Task: estimate the HSE result for a Mn<sub>Hf</sub> center in monoclinic hafnia (P2<sub>1</sub>/c, #14) (charge 0, spin 3/2, about C1 symmetry, nucleus: Hf with 7 O at 2.04 to 2.22 Å, 3.1 Å from the atom with the most spin) (remark: hardly checked against measurements for such a metal; the isotropic part lacks core polarization).
Answer: principal ¹⁷⁷Hf hyperfine value (smallest in size) 7.50 MHz, principal ¹⁷⁷Hf hyperfine value (middle in size) 8.06 MHz and principal ¹⁷⁷Hf hyperfine value (largest in size) 9.34 MHz

Task: estimate the HSE06 on r²SCAN geometries result for an O atom (neighbours Ga at 1.87 Å (which has 4 O), Ga at 1.87 Å (4 O), In at 2.13 Å (4 O); 2.81 Å from the defect) at an O vacancy holding one H (charge +1; as H on metal; the missing O was bonded to 3 In and 1 Ga; nearest metals In at 2.2 Å, Ga at 2.3 Å, In at 2.3 Å, In at 2.7 Å and Ga at 3.6 Å) in InGaZnO<sub>4</sub> in the amorphous state (remark: such values missed their lab check; a learned potential made the glass).
Answer: quadrupole coupling C_Q of ¹⁷O 7.10 MHz and field-gradient asymmetry η 0.26

Q: What does PBEsol ΔSCF on r²SCAN+rVV10 geometries give for an N atom (in C6H18N3Si; bonded to 2 C and Si, and to Si of the surface) of reacted SiH(NMe2)3 (split into C6H18N3Si (on Si) and H (on Ni)) on clean (010) face of orthorhombic NiSi (Pnma, shortest axis b) (adsorption density 0.89 nm⁻²) (remark: its lab check passed, but had no case like this; the thin slab distorts; the surface is metastable, as it has a lower form; other products may be lower)?
A: The core-level N 1s binding energy (from the Fermi level, calibrated to one measured line) is 400.25 eV.

Task: estimate the HSE result for monoclinic (P21/c) ZrO2 with La on 6.25% of the cation sites, Ce on 3.12% of the cation sites and compensating vacancies on 1.56% of the O sites (stress-free, one quasi-random Zr29La2CeO63 cell) (remark: not checked against measurements).
Answer: mean optical permittivity 4.51

Q: What does r²SCAN+rVV10 give for the reaction EtI → C2H4* + I* + H* (in which further bonds part too; EtI = iodoethane) on bare W(110) surface (in-plane cell area 1.13 nm²) (remark: not checked against measurements; other bonds change too)?
A: The reaction energy (from the separated reactants to the adsorbed products) is -4.61 eV.

Task: estimate the transition-state theory on rev-vdW-DF2//r²SCAN+rVV10 result for the reaction Mo(CO)6 → MoC6O6(CH3)* (in which the surface's Si-C bond parts, with what it took from the surface in brackets) on amorphous SiO2 with 4.1 Si-CH3 per nm² (1.45 nm² cell, gas at 10 Pa) (remark: this method missed its lab check on sticking probabilities; may include the release of crowding strain; one patch of a glass that a learned potential made; the slab may have a lower form; with estimated vibrations).
Answer: log10 of the rate constant of the reaction from the adsorbed state in s⁻¹ (250 °C) -18.6

Task: estimate the r²SCAN+rVV10 result for the band of the bend of SiH bonded to three Si (4 modes per cell) at the reacting site before the step O-H* + MoO2Cl2 → O-MoO2Cl* + HCl on OH/H-terminated Si(100)-(2×1) (one of each per dimer, all OH on the same side of the dimer row) (1.2 nm² per periodic cell) (remark: not checked against measurements; this method's intensities are noisy on Si and Ge, and weak ones by twofold or more).
Answer: infrared intensity (per cell, field normal to the surface) 0.6 km/mol

Q: What does r²SCAN+rVV10//rev-vdW-DF2 give for CC(C)NH<sub>2</sub>* → CCNH<sub>2</sub>* + C* on Co(0001) (remark: the same calculation in rev-vdW-DF2 missed its lab check)?
A: The activation barrier from the adsorbed reactant is 1.24 eV.

Task: estimate the r²SCAN+rVV10 result for a free-standing (010) slab of antipolar orthorhombic (Pbca) ZrO<sub>2</sub> with 6 cation layers (hkl for a 10.1 × 5.3 × 5.1 Å cell, ε<sub>biax</sub> = -3%, bare) (remark: the same calculation in HSE06 missed its lab check; the k-mesh can miss a band edge).
Answer: ionisation energy (from the bulk band edge, mean of both faces) 7.98 eV

Q: What does DD-RSH-CAM give for a S<sub>Te</sub> center in alpha-germanium telluride (R3m, #160) (remark: this method missed its lab check)?
A: The only stable charge is 0.00 e.

Q: What does ωB97X-D3(BJ) give for the ligand-exchange pathway from SiHCl<sub>3</sub> + SiH<sub>3</sub>N(CH<sub>3</sub>)<sub>2</sub> to SiCl<sub>3</sub>N(CH<sub>3</sub>)<sub>2</sub> + SiH<sub>4</sub> in the gas phase?
A: The Si-N distance (new bond in the first product) is 1.68 Å, the Si-N Mayer bond order (new bond in the first product) is 1.27, the Hirshfeld charge on the Si in the first product is 0.38 e, the Si-H distance (new bond in the second product) is 1.48 Å, the Si-H Mayer bond order (new bond in the second product) is 0.96 and the Hirshfeld charge on the Si in the second product is 0.29 e.

Task: estimate the RPBE result for germanium (Fd-3m, #227) (strained along the (111) plane normal, no lateral cell relaxation).
Answer: true tensile stress (at 1.2% tensile strain) 1.45 GPa, true tensile stress (at 3% tensile strain) 3.42 GPa, true tensile stress (at 6% tensile strain) 6.24 GPa, true tensile stress (at 9% tensile strain) 8.36 GPa, true tensile stress (at 12% tensile strain) 9.79 GPa and true tensile stress (at 15% tensile strain) 10.6 GPa

Task: estimate the r²SCAN+rVV10 result for the reaction toluidine → C7H8N* + H* (by C-H scission; toluidine = p-toluidine) on bare Cu(111) surface (in-plane cell area 0.88 nm²) (remark: not checked against measurements).
Answer: reaction energy (from the separated reactants to the adsorbed products) -0.82 eV

Task: estimate the r²SCAN-D4//ωB97X-D3(BJ) result for the gas-phase dissociative electron attachment e⁻ + Ge(allyl)2 → Ge(allyl)⁻ + allyl (remark: not checked against measurements).
Answer: thermochemical threshold energy at 0 K 1.16 eV

Q: What does r²SCAN+rVV10//rev-vdW-DF2 give for gaseous Ga2(dmae)2Cl4 in the saturated vapor over solid Ga2(dmae)2Cl4 (molecular crystal, space group P21/c, Z = 2 in the primitive cell) (remark: the same calculation in rev-vdW-DF2 missed its lab check on differences between like compounds; melting and decomposition are ignored)?
A: The mole fraction (at the temperature where the vapor pressure is 1 Torr) is 0.69.

Task: estimate the LAK ΔSCF on r²SCAN geometries result for a Zn atom (neighbours O at 1.93, 1.95 and 1.97 Å; H at 1.61 Å; nearest metal Zn at 2.60 Å; 1.61 Å from the defect) at interstitial H (charge -1; as H on metal; nearest metals Zn at 1.6 Å, Zn at 1.9 Å, In at 2.7 Å, Zn at 2.9 Å and Zn at 2.9 Å) in amorphous ternary oxide containing indium and zinc in a mole ratio of 1 to 3 (remark: not checked against measurements; a learned potential made the glass; usually not the lowest form at this charge; includes a lasting rearrangement of the glass; without the cell's charged background, about 0.2 eV higher per unit of positive charge).
Answer: core-level Zn 2p binding-energy shift (relative to its element's mean in the defect-free film) 0.01 eV

Task: estimate the r²SCAN+rVV10 result for SiCl<sub>4</sub> adsorbate on hydroxylated α-phase Al<sub>2</sub>O<sub>3</sub>(0001) with surface densities of 5.1 nm⁻² terminal OH and 5.1 nm⁻² bridging OH (molecularly adsorbed at 0.73 per nm²) (remark: at best metastable, as a reacted form is lower in r2SCAN+rVV10).
Answer: net Bader charge on the adsorbate 0.00 e and vacuum level shift on adsorption 0.57 eV

Task: estimate the r²SCAN result for a single O atom inserted into amorphous TiN (in one cell, at the highest saddle of the easiest endless path, with nearby atoms Ti 1.90, Ti 1.95, Ti 1.97, Ti 2.13 Å away, without zero-point energy) (remark: not checked against measurements; for H in metallic glasses such barriers are mostly above the measured ones; a learned potential made the glass).
Answer: activation energy of permeation (per atom, from triplet O2 gas) -1.64 eV

Task: estimate the ωB97M-V//PBE0-D3(BJ) result for the gas-phase reaction TiCp(NMe2)3 + H2O → Ti(NMe2)3(OH) + CpH (remark: not checked against measurements; the barrier from the reactants' complex may be much higher).
Answer: activation enthalpy at 298 K (one step, from separated reactants) 89.7 kJ/mol, Gibbs energy of activation at 298 K and 1 bar (one step, from separated reactants) 135 kJ/mol, Gibbs energy of activation at 500 K and 1 bar (one step, from separated reactants) 166 kJ/mol and Gibbs energy of activation at 700 K and 1 bar (one step, from separated reactants) 197 kJ/mol

Q: What does r²SCAN on r²SCAN+rVV10 geometries give for a P atom (bonded to 3 C) of gaseous triethylphosphine (PEt3) (free molecule)?
A: The Bader charge of P (ground state) is 1.43 e and the Bader charge of P (with the core hole, counting its charge) is 0.38 e.

Q: What does r²SCAN on r²SCAN+rVV10 geometries give for a surface Ru atom (bonded to 9 Ru, and to F of the adsorbate; level with the adsorbate-free surface's top heavy atom; one of 2 alike) beside intact adsorbed SF4 on pristine Ru(0001) (adsorption density 0.99 nm⁻²) (remark: at best metastable, as a reacted form is lower)?
A: The Bader charge of Ru (ground state) is 0.16 e and the Bader charge of Ru (with the core hole, counting its charge) is -0.13 e.

Task: estimate the LDA on r²SCAN+rVV10 geometries result for a free-standing (210) film of 26 cation layers cut from rock salt (Fm-3m) MgO (bare) (remark: not checked against measurements).
Answer: surface energy (mean of both faces) 1.94 J/m2, energy relative to the bulk rock salt (Fm-3m) phase 182.4 meV per cation and magnitude of the difference between its faces' vacuum levels 0.00 eV

Task: estimate the rev-vdW-DF2 result for the ring species cyclo[CH(SiI)CHCHCHCH] adsorbed on Si-terminated PtSi(011), axes ordered b < a < c (remark: some starts fell apart, so it may be short-lived).
Answer: shortest bond from adsorbate Si to surface Pt 2.46 Å, shortest bond from adsorbate Si to surface Si 2.46 Å, shortest bond from adsorbate C to surface Si 1.95 Å, I-Si bond length within the adsorbate 2.53 Å, Si-C bond length within the adsorbate 1.99 Å and longest C-C bond length within the adsorbate 1.57 Å

Q: What does rev-vdW-DF2 give for the reaction CCN* → C2* + N* on Rh(211) (remark: this method missed its lab check)?
A: The activation barrier from the adsorbed reactant is 1.53 eV.